First-principles data

| Compound | Case | Method | Remark | out-of-plane IR intensity per cell [km/mol] |
|---|---|---|---|---|
| clean Si(111)-2×2 with adatoms | band of the rock of BH3 bonded to Si (2 modes per cell) at the reacting site after the step B2H6(g) → BH3* + BH3(g) (at an adatom and the nearest rest atom (bare Si and bare Si)), 1.5 nm² cell | DFT-PBEsol | not checked against measurements; the product may have lower forms | 0.1 |
| low-cristobalite SiO2(101) (OCH3 coverage: 4.9 nm⁻²) | band of the antisymmetric C-H stretch of CH3 bonded to O (16 modes per cell), supercell cross-section 1.6 nm² | r2SCAN+rVV10 | not checked against measurements | 84 |
| (0001) face of beta-Si3N4 carrying 6.0 NH2 sites and 6.0 NH sites per nm² | band of the free N-H stretch of hydrogen-bonded NH2 bonded to Hf and Si (one mode per cell) at the reacting site after the step N-HfCl3* + NH3 → N-HfCl2(NH2)* + HCl (earlier: HfCl4 binds at N-H and loses Cl as HCl), supercell cross-section 1.5 nm² | DFT-PBEsol | not checked against measurements; the product may have lower forms | 15 |